EuCuSH [P4/nmm, No. 129] by r2SCAN => net moment 1.8 μB per atom
Cu$_2$MnI$_4$ [Fmm2, No. 42], in the unit cell of Cu$_2$CoI$_4$ by PBEsol => net moment 0.0 μB per atom
CoPtPdNi$_5$ [P4/mmm, No. 123] by LDA => net moment 0.7 μB per atom
Sr2FeZnO6 [Fm-3m], at 3 GPa by r2SCAN => net moment 0.4 μB per atom